First-principles data

r2SCAN+U gives MgNiPuO6 [C2/c] a theoretical least direct gap of 0.87 eV and a theoretical band gap with spin-orbit coupling of 0.75 eV.